First-principles data

CoFe (11-20) (P-6m2), film thickness 6.2 Å by r²SCAN (remark: doubtful: it includes the strain energy of another functional's geometry) => E_surf 1.95 J/m2
LiF (Fm-3m), (110) surface, 7.2 Å film by GGA-PBE => CBM depth below vacuum 1.11 eV; vs lab value: LiF (Fm-3m): electron affinity = 1 eV (nanostructure, 15 nm nanocrystalline film on Si(001), not epitaxial, (e)